The reaction O-SiF3* + H2O → O-SiF2(OH)* + HF (co-reactant's ligand exchange; following O-H* + SiF4 → O-SiF3* + HF; the grafted Si is bonded to one O of the surface) on α-cristobalite SiO2(101) slab with 4.9 single Si–OH groups per square nanometer of surface (cell area 1.63 nm²) was studied in r2SCAN+rVV10, where its length of the new Si-O bond in the product equals 1.61 Å and its length of the new H-O bond in the product equals 0.98 Å.